DFT results

- Si(100)-(2×1), with one F on each dimer atom, one impact of a neutral 25 eV Ar atom, incident along the normal, aimed at a point 0.1 Å from the highest Si atom, on a line that passes 0.59 Å from F 1.5 Å above the top and 0.10 Å from Si at the top, slab at 0 K, depths below the host's highest atom, negative above it: r2SCAN molecular dynamics (remark: one trajectory, not a mean) distance from the projectile to its nearest atom (at 1.2 fs) 3.23 Å, distance from the projectile to its nearest atom (at 7.1 fs) 2.59 Å, distance from the projectile to its nearest atom (at 13.1 fs) 1.99 Å, distance from the projectile to its nearest atom (at 19.7 fs) 1.59 Å, distance from the projectile to its nearest atom (at 21.3 fs) 1.59 Å, distance from the projectile to its nearest atom (at 30.3 fs) 2.28 Å
- monoclinic HfO2, interstitial hydrogen, charge 0, spin 1/2, about C1 symmetry, nucleus: H with 1 O at 1.80 Å and 2 Hf at 2.13 to 2.50 Å, part of the defect and with the most spin: DD-PBE0 on HSE06 geometries (remark: this charge is never the stable one) isotropic ¹H hyperfine coupling a 1115 MHz, axial ¹H hyperfine coupling b (A∥ = a + 2b) 6.30 MHz, net spin on the atom (in its Voronoi cell) 0.602 electrons
- low-density amorphous InGaZnO4 (5.53 g/cm³), O atom (bonded to 1 Ga and 2 Zn; to 2 Ga and 2 Zn without the defect; 3.28 Å from the defect) at interstitial H (charge +1; as a hydroxyl; nearest metals Zn at 2.5 Å, Zn at 2.5 Å, In at 2.8 Å, Zn at 3.4 Å and In at 3.5 Å): r2SCAN meta-GGA (remark: not checked against measurements; a learned potential made the glass; without the cell's charged background, about 0.2 eV higher per unit of positive charge; with the core hole its sign may differ) initial-state O 1s binding-energy shift (relative to its element's mean in the defect-free film) -0.07 eV, initial-state O 1s binding-energy shift (relative to the same atom without the defect) 0.08 eV
- EtSH adsorbed on fluorinated wurtzite ZnO(10-10), with 11.9 F per nm², coverage 0.75 per nm², intact: rev-vdW-DF2//r2SCAN+rVV10 (remark: not checked against measurements; the surface is metastable, as it has a lower form; a bond of the surface opens) adsorption energy (negative if bound) -1.09 eV
- Pd_S in free-standing monolayer 2H-MoS2: HSE06 hybrid DFT (remark: a charge is only barely stable) most stable charge with Fermi level in mid gap 0.00 e, highest stable charge 0.00 e, lowest stable charge -1 e
- interstitially incorporated Y in amorphous SiO2, charge +1 e, most stable site in each amorphous cell, cell-averaged: r2SCAN meta-GGA (remark: a learned potential made the glass) Bader charge of Y 2.28 e, net spin moment 0 μB
- OH-terminated α-quartz SiO2(0001) (geminal silanols, 9.7 OH/nm²), etch step (*O)SiF3 + H2(g) → *OH + SiHF3(g) (H2 breaking the last Si-O back bond; once the site has reacted with 1 HF), periodic slab with a lateral area of 1.44 nm²: RPBE//r2SCAN+rVV10 (remark: r2SCAN+rVV10 missed its lab check on barriers) activation barrier (from the adsorbed state) 2.31 eV, transition-state energy (relative to the separated reactants) 2.32 eV, reverse barrier (from the adsorbed products) 1.99 eV
- bare W(110) surface, reaction [C2H3O2]* + Hf(OiPr)4 → OiPr* + [C2H3O2]Hf(OiPr)3* (Hf(OiPr)4 = tetraisopropoxohafnium) at a full inhibitor layer of acetic acid (bound by AcOH → C2H3O2* + ½ H2; 7.4 per nm²), 10 Pa gas pressure, 1.48 nm² cell: transition-state theory on rev-vdW-DF2//r2SCAN+rVV10 (remark: not checked against measurements; from a constrained structure, not a true saddle; with estimated vibrations) log10 of the rate constant of the reaction from the adsorbed state in s⁻¹ (250 °C) -60.3
- otherwise H-terminated 4H-SiC(0001) with bilayer steps, reaction C3H8(g) → CH(CH3)2* + H* (dissociative adsorption; CH(CH3)2 goes to the Si atom and H to the C atom) at an atom of a step's edge and a top atom bonded to it (bare C and bare Si), 2.62 nm² slab cell: HSE06-D3(BJ)//r2SCAN+rVV10 (remark: r2SCAN+rVV10 missed its lab check on barriers) activation barrier (from the adsorbed state) 1.14 eV, transition-state energy (relative to the separated reactants) 0.66 eV, reverse barrier 3.49 eV, overall barrier (largest rise from any state to a later one) 1.14 eV
- zinc-blende SiGe, interstitial carbon, ordered alloy, ground-state structure in each charge state: DD-r2SCAN (remark: not checked against measurements) lowest principal value of the elastic dipole (positive if it expands the crystal) (charge 0) -5.1 eV, middle principal value of the elastic dipole (positive if it expands the crystal) (charge 0) 5.1 eV, highest principal value of the elastic dipole (positive if it expands the crystal) (charge 0) 15.5 eV
- cubic Cu [Fm-3m, cubic], A-step kink (close-packed edge, square microfacet) on (111) terraces, unreconstructed kinked (9 7 13) surface with 8.5 Å terraces and a kink every 6.3 Å, mean over Cu sites with CN = 10 (r_cut = 3.03 Å): DFT (PBEsol) outward displacement from the bulk site (normal to the vicinal surface) 0.05 Å, mean change in its bond lengths from the bulk -0.1 %, centre of its occupied d states (relative to the Fermi level) -2.67 eV
- bare RuAl (110) substrate, surface Al atom (bonded to 6 Ru and 4 Al, and to Cl of the adsorbate; level with the adsorbate-free surface's top heavy atom) beside adsorbed atomic Cl, surface concentration Γ = 1.00 nm⁻²: r2SCAN ΔSCF on r2SCAN+rVV10 geometries (remark: its lab check passed, but had no case like this; its calibration, in a metal, may not carry over) core-level Al 2p3/2 binding energy (from the Fermi level, calibrated to one measured line) 72.29 eV
- cubic Pt [Fm-3m, cubic], N bound to a monovacancy, N coordinated by 4 Pt, vacancy formation energy included, N referenced to gas-phase N2: r2SCAN meta-GGA (remark: not checked against measurements; run without spin, though r2SCAN would give the crystal moments; a site further from the vacancy may bind it more) solution energy (without zero-point energy) 2.46 eV, solution energy (with zero-point energy) 2.51 eV
- Pt substituting for one Mo atom at a depth of 2.5 Å in Mo(111): BEEF-vdW on rescaled rev-vdW-DF2 geometries (remark: the same calculation in rev-vdW-DF2 missed its lab check on pure metals) substitution energy (Pt taken from solid Pt, Mo returned to solid Mo) 0.58 eV, segregation energy (from the like site 5.2 Å deep, negative if this site is favored) 0.01 eV
- polar orthorhombic (Pca21) Hf0.5Zr0.5O2 with Ba on 3.12% of the cation sites and compensating vacancies on 1.56% of the O sites, (111) film at +2% biaxial strain, one quasi-random Zr16Hf15BaO63 cell, single domain, axis 1 the long one and 3 along the polarization as counted from fluorite: DFT (PBEsol) (remark: not checked against measurements) elastic constant C11 286 GPa, elastic constant C22 338 GPa, elastic constant C33 341 GPa, elastic constant C23 106 GPa, elastic constant C13 80 GPa, elastic constant C12 102 GPa
- TiO2 (anatase, (101) surface, no adsorbates), ordered monolayer of the phosphonic acid C18H39O3P (R-PO(OH)2 → RPO3H* + H*, R = octadecyl, H* on a surface anion), surface density 5.17 molecules per nm², 2 in each cell: r2SCAN+rVV10 on rev-vdW-DF2 geometries (remark: not checked against measurements; protons moved, so the layer isn't quite the equation's product) reaction energy per molecule (from the uncoated surface and the gas, negative if favourable) -3.57 eV
- a-Si3N4 with 4.3 NH2/nm² and 4.3 NH/nm², tricarbonyl(cycloheptatriene)molybdenum adsorbed on a full inhibitor layer of acetic acid (bound by AcOH + NH2* → C2H3O2* + NH3; 4.3 per nm²), lateral cell area: 1.16 nm²: transition-state theory on HSE06-D3(BJ)//r2SCAN+rVV10 (remark: not checked against measurements; one patch of a glass that a learned potential made; the slab has a lower form; with estimated vibrations) Arrhenius activation energy of molecular desorption (250 °C) 0.77 eV, log10 of the rate constant of molecular desorption in s⁻¹ (150 °C) 8.8, log10 of the rate constant of molecular desorption in s⁻¹ (250 °C) 10.5, log10 of the rate constant of molecular desorption in s⁻¹ (350 °C) 11.7
- the gas-phase ion-pair formation e⁻ + BuPO3H2 → nBu⁺ (rearranged) + PO(OH)2⁻ + e⁻, parent molecule: butylphosphonic acid: B2GP-PLYP-D3(BJ)//ωB97X-D3(BJ) (remark: not checked against measurements) thermochemical threshold energy at 0 K 8.56 eV
- amorphous In-Ga-Zn-O (In:Ga:Zn = 3:1:1), In atom (bonded to 6 O; to 5 O without the defect; 3.85 Å from the defect) at interstitial H (charge -1; as H on metal; nearest metals Zn at 1.7 Å, In at 1.9 Å, In at 3.0 Å, In at 3.3 Å and Ga at 3.4 Å): r2SCAN meta-GGA (remark: not checked against measurements; a learned potential made the glass; usually not the lowest form at this charge; without the cell's charged background, about 0.2 eV higher per unit of positive charge; with the core hole its sign may differ) initial-state In 1s binding-energy shift (relative to its element's mean in the defect-free film) -0.24 eV, initial-state In 1s binding-energy shift (relative to the same atom without the defect) -0.07 eV
- formation of MoO(OH)2Cl2 from MoO2Cl2 and H2O via gas-phase addition: transition-state theory with Eckart tunneling on ωB97M-V//ωB97X-D3(BJ) (remark: not checked against measurements; may be far slower at low pressure) log10 of the reaction probability per collision (100 °C, high-pressure limit) -15.0, log10 of the reaction probability per collision (200 °C, high-pressure limit) -12.9, log10 of the reaction probability per collision (300 °C, high-pressure limit) -11.5, log10 of the reaction probability per collision (400 °C, high-pressure limit) -10.5
- bare AlN(000-1)-2×2 surface with Al adatoms, reaction Ga(C2H5)3(g) → Ga(C2H5)2* + C2H5* (dissociative adsorption; Ga(C2H5)2 goes to the N rest atom and C2H5 to the Al adatom) at an adatom and the nearest rest atom (bare Al and bare N), 1.00 nm² slab cell: HSE06-D3(BJ)//r2SCAN+rVV10 (remark: not checked against measurements) adsorption energy before reaction (negative if bound) -3.39 eV, reaction energy (from the separated reactants to the product) -4.36 eV
- amorphous In-Ga-Zn-O (In:Ga:Zn = 4:2:3), Ga atom (bonded to 5 O; 3.57 Å from the defect) at an O vacancy (charge +2; the missing O was bonded to 2 In and 1 Ga; nearest metals In at 2.3 Å, In at 2.3 Å, Ga at 2.4 Å, Zn at 2.6 Å and Zn at 3.4 Å): HSE06 on r2SCAN geometries (remark: such values missed their lab check; a learned potential made the glass) quadrupole coupling C_Q of ⁷¹Ga 10.4 MHz
- the aqueous cleavage of the Si-O bond of Si(OH)3-OGa(OH)2(H2O) (a cluster model of a silicate of Ga) by OH⁻, 3 further explicit waters, etchant at 1 mol/L, an alternative to the lowest path found, associative path: ωB97M-V/C-PCM//B3LYP-D4 (remark: this method missed its lab check; the metal has fewer neighbors than in many solids, so may react far more easily than its film; the metal may hold too few waters; forms with a further bridge, which can be much lower, were left out) Gibbs energy barrier at 25 °C (largest rise from the reactants or any minimum reached first) 116.2 kJ/mol
- polar orthorhombic (Pca2_1) Hf0.5Zr0.5O2, La on 6.25% of cation sites, Ga on 6.25% of cation sites, compensating O vacancies on 3.12% of O sites, stress-free, Hf14Zr14La2Ga2O62 SQS supercell, one configuration: r2SCAN+rVV10 mean static permittivity (at fixed strain) 23.1, static permittivity along the long axis a (at fixed strain) 21.2, static permittivity along b (at fixed strain) 23.0, static permittivity along the polar axis c (at fixed strain) 25.1
- (2×2)-O_hcp/Ru(0001) at θ_O = 0.25, Cl atom (in Cl4Si2; bonded to Si; one of 2 alike) of reacted Si2Cl6 (split into Cl4Si2 (on O and Ru) and 2 × Cl (on Ru)), surface concentration Γ = 0.99 nm⁻²: r2SCAN on r2SCAN+rVV10 geometries (remark: other products may be lower) Bader charge of Cl (ground state) -0.73 e, Bader charge of Cl (with the core hole, counting its charge) -0.05 e, adsorbate's gain of Bader electrons with the core hole (which overstates the charge transfer) 0.78, range of the initial-state Cl 2p3/2 shifts over the like atoms (highest less lowest) 0.32 eV
- SiBrCH3(ads) on Mo3Si(110) with Si termination: rev-vdW-DF2 (remark: this method missed its lab check; some starts fell apart, so it may be short-lived) formation energy (against CH4(g), SiH4(g), HBr(g) and H2(g)) -1.71 eV
- dissociative electron capture by gaseous HfCl(OH)3 to give Hf(OH)3⁻ and atomic chlorine: B2GP-PLYP-D3(BJ)//ωB97X-D3(BJ) (remark: not checked against measurements) thermochemical threshold energy at 0 K 4.92 eV
- MoNCl adsorbed on Mo/N-terminated β-Mo2N(001): rev-vdW-DF2 net Bader charge on the adsorbate -0.82 e, work function change on adsorption (one adsorbate per 1.08 nm²) 0.37 eV, highest harmonic wavenumber of the adsorbate 799 cm-1
- layered hexagonal GaN co-doped with 8.33 cat% Ca and 8.33 cat% Ti, held flat, stress-free, Ga40Ca4Ti4N48 SQS supercell, one configuration: r2SCAN meta-GGA (remark: not checked against measurements) lattice constant a 3.382 Å, lattice constant c 4.651 Å
- tetragonal MoSi2 [I4/mmm, tetragonal], indium atom occupying a molybdenum lattice site: RPBE + defect scattering theory (remark: not checked against measurements; only the initial slope, as a whole at.% may add far less; may not be converged with the cell's size) residual resistivity in the dilute limit (averaged over directions) 227 μΩ cm per at.%
- orthorhombic HfZrO4 [Cmmm, orthorhombic], bromine atom occupying an oxygen lattice site, Wyckoff site 4g with 1 Hf and 2 Zr neighbors at an average distance of 2.10 Å, under the growth conditions most favorable to the defect, Δμ_Br = -1.94 eV and Δμ_O = -5.3 eV relative to the elemental phases: r2SCAN with HSE06 band edges + a polaron self-interaction correction (remark: the host itself is unstable; the chemical potentials are unsure; not converged with the cell's size; not checked against measurements) formation energy with Fermi level at valence band top (charge 0) 3.61 eV
- N_O in amorphous In-Ga oxide (In:Ga = 2:1), charge -1, as a nitride ion, with N bonded to Ga at 1.90 Å, Ga at 1.94 Å, In at 2.25 Å, In at 2.32 Å: r2SCAN meta-GGA (remark: a learned potential made the glass) highest harmonic wavenumber of the defect's atoms, with the host held 663 cm-1, Bader charge of that N -1.55 e